Simulation summary

Calculations on thermal ALD of Co on Co(0001) from Co(EtCp)2 and CH3CH(CH3)OH (doses: 10 Pa for 2 s then 100 Pa for 10 s, with 5 s purges) with a mean-field microkinetic model on optB88-vdW//rev-vdW-DF2 (worse than guessing on published processes) (remark: this model missed its lab check; the model has no sink for the precursor's carbon, so any that stays limits growth; saturation is unsure, as dense layers rebuild the surface; no growth of Co, with solid C favoured; that may be false, as this functional puts deposition too far uphill) yield a net Co GPC at 100 °C of 0.00 atoms/nm², a net Co GPC at 200 °C of 0.00 atoms/nm², a net Co GPC at 300 °C of 0.00 atoms/nm² and a net Co GPC at 400 °C of 0.00 atoms/nm².